Simulation summary

When an ordered monolayer of the amine C6H7N (R-NH2 → RNH2*, R = phenyl) on bare rutile TiO2(110) (grafting density 2.61 molecules/nm², 1 per simulation cell) is calculated with optB88-vdW on rev-vdW-DF2 geometries (remark: this kind of calculation missed its lab check; sensitive to the slab's thickness; such changes were mostly too negative), the ΔΦ (vacuum level shift, no band bending) is -1.45 eV.